DFT results

We ran r2SCAN+SOC on Sr2CuGa (space group R3m) and found that its E_form is -0.3 eV atom⁻¹.